Task: estimate the harmonic transition-state theory on optB88-vdW//rev-vdW-DF2 result for CHCHCHCHC(ads) → CHCCHCHC(ads) + H(ads) on Al-terminated θ-phase CuAl2(001) (remark: the same calculation in rev-vdW-DF2 missed its lab check on barriers).
Answer: log10 of the forward rate coefficient in s⁻¹ at 200 °C 7.0, log10 of the forward rate coefficient in s⁻¹ at 300 °C 8.1, log10 of the forward rate coefficient in s⁻¹ at 400 °C 8.9 and log10(k_rev/s⁻¹) at 300 °C, per site at unit coverages 5.3

Q: What does harmonic transition-state theory on r²SCAN+rVV10//rev-vdW-DF2 give for the reaction Mo((CH3)3CN)* → Mo(CH3C(CH2)(CH3)N)* + H* on Mo(321) (remark: the same calculation in rev-vdW-DF2 missed its lab check on barriers)?
A: The log10 of the forward rate coefficient in s⁻¹ at 200 °C is 5.7, the log10 of the forward rate coefficient in s⁻¹ at 300 °C is 6.9, the log10 of the forward rate coefficient in s⁻¹ at 400 °C is 7.7 and the log10(k_rev/s⁻¹) at 300 °C, per site at unit coverages is 1.6.

Q: What does harmonic transition-state theory on r²SCAN+rVV10//rev-vdW-DF2 give for the reaction Al(N(CH3)2)2(CH3O)* → Al(N(CH3)2)2* + CH3O* on Al-terminated Al3Ta(110) (remark: the same calculation in rev-vdW-DF2 missed its lab check on barriers)?
A: The log10 of the forward rate coefficient in s⁻¹ at 200 °C is 5.1, the log10 of the forward rate coefficient in s⁻¹ at 300 °C is 6.7, the log10 of the forward rate coefficient in s⁻¹ at 400 °C is 7.8, the log10(k_rev/s⁻¹) at 300 °C, per site at unit coverages is 10.8 and the log10 of the reaction probability per incident gas molecule at 300 °C is 0.0.

Q: What does harmonic transition-state theory on rev-vdW-DF2 give for the elementary step CH2C(C)CH* + * → CH2C(C)C* + H* on Ru(10-15) (remark: this method missed its lab check on barriers)?
A: The log10 of the forward rate coefficient in s⁻¹ at 200 °C is 9.0, the log10 of the forward rate coefficient in s⁻¹ at 300 °C is 9.8, the log10 of the forward rate coefficient in s⁻¹ at 400 °C is 10.3 and the log10(k_rev/s⁻¹) at 300 °C, per site at unit coverages is 7.4.

Q: What does harmonic transition-state theory on RPBE//rev-vdW-DF2 give for the reaction Mo(N(CH3)2)4* → Mo(CH3NCH2)(N(CH3)2)3* + H* on Si-terminated hexagonal MoSi2(10-11) (remark: the barrier may be too low, as DFT didn't follow the whole path; the reactant is unbound in this method, so this means little)?
A: The log10 of the forward rate coefficient in s⁻¹ at 200 °C is 8.9, the log10 of the forward rate coefficient in s⁻¹ at 300 °C is 10.0 and the log10 of the forward rate coefficient in s⁻¹ at 400 °C is 10.7.

Task: estimate the harmonic transition-state theory on RPBE//rev-vdW-DF2 result for the reaction TiCpCl2* → TiCl2* + (Cp)* on Al-terminated Al3Ti(110) (remark: DFT didn't follow the whole path; an earlier saddle may be higher).
Answer: log10 of the forward rate coefficient in s⁻¹ at 200 °C 0.8, log10 of the forward rate coefficient in s⁻¹ at 300 °C 3.1, log10 of the forward rate coefficient in s⁻¹ at 400 °C 4.7 and log10(k_rev/s⁻¹) at 300 °C, per site at unit coverages 7.4

Task: estimate the harmonic transition-state theory on optB88-vdW//rev-vdW-DF2 result for decomposition of surface-bound CO into carbon and O adatoms on Co(0001) (remark: the same calculation in rev-vdW-DF2 missed its lab check on barriers).
Answer: log10 of the forward rate coefficient in s⁻¹ at 200 °C -12.1, log10 of the forward rate coefficient in s⁻¹ at 300 °C -7.9, log10 of the forward rate coefficient in s⁻¹ at 400 °C -5.0, log10(k_rev/s⁻¹) at 300 °C, per site at unit coverages -1.9 and log10 of the reaction probability per incident gas molecule at 300 °C -9.0

Q: What does harmonic transition-state theory on r²SCAN+rVV10//rev-vdW-DF2 give for the dissociation of adsorbed CHNH2 into adsorbed NH2 and CH on the Si-terminated (112) surface of tetragonal WSi2 (remark: the same calculation in rev-vdW-DF2 missed its lab check on barriers; the surface itself rearranges)?
A: The log10 of the forward rate coefficient in s⁻¹ at 200 °C is 6.7, the log10 of the forward rate coefficient in s⁻¹ at 300 °C is 7.8, the log10 of the forward rate coefficient in s⁻¹ at 400 °C is 8.5 and the log10(k_rev/s⁻¹) at 300 °C, per site at unit coverages is -7.5.